Within PBE, InAlO3 in Cm (+1% biaxial strain in the (010) plane) is found to have a longest distance from O to its first shell of neighbours of 2.147 Å and a strain normal to the (010) plane of -0.461 %.
Within PET-MAD-S 1.6 (machine-learned potential), monoclinic Pt7PdGeSi7 in Pm, #6 (ε_biax = +1% in the (001) plane) is found to have an energy relative to the unstrained cell of 2.115 meV/atom and a mean in-plane stress, positive in tension of 2.188 GPa.